{"formula": "Pd2PtAu", "sg": "R3m", "xc": "r2SCAN", "electric field gradient V_zz at Pt [×10²¹ V/m²]": -3.73, "EFG asymmetry (Pt)": 0.00, "electric field gradient V_zz at Au [×10²¹ V/m²]": 2.22, "EFG asymmetry (Au)": 0.00, "Au quadrupolar coupling constant C_Q (absolute value) [MHz]": 29.4, "position of the highest-frequency peak in the gold NQR spectrum [MHz]": 14.7}
{"formula": "ScHfZr6", "sg": "Amm2", "xc": "r2SCAN", "energy above the hull (EAH) [meV per atom]": 28}